Simulation summary

- initially clean a-HfO2 carrying 5.0 HBr per square nanometre, recoil ejection of H2O from the surface, H2O launched as a whole with 4.162 eV along the outward normal, its O having 1 bond to surface Hf and lying 3.60 Å below the outermost atom, 1.19 nm² surface cell, T = 0 K, single trajectory: r2SCAN molecular dynamics (remark: may be off, as the trajectory didn't conserve energy well; a learned potential made the glass) largest displacement in the slab (as the H2O comes clear) 1.34 Å
- Si(100)-2×1 passivated with one OH/H pair per dimer, OH aligned along one side of the row, after OH-to-F exchange at 3.4 nm⁻², recoil ejection of SiF from the surface, SiF with 3 Si-Si bonds to the surface given 8.666 eV of translational energy straight out along the normal, its Si starting 1.51 Å under the highest atom, single run in a 1.18 nm² cell at 0 K: r2SCAN molecular dynamics largest displacement in the slab (as the SiF comes clear) 1.10 Å